Computed values

At the ωB97X-D3(BJ) level, the reactant-side complex (gas-phase oxidative addition, IrCl3 + CH3CH2I → Ir(C2H5)Cl3I) (triplet electronic state) shows a C-I internuclear distance for the bond broken in going from reactants to products of 2.13 Å, a Mayer bond order of the C–I bond broken in the reaction of 0.99, an Ir–C separation for the bond created by the reaction of 3.78 Å, a MBO of the Ir–C bond that forms in the reaction of 0.00, an Ir–I separation for the bond created by the reaction of 2.59 Å and a MBO of the Ir–I bond that forms in the reaction of 0.65.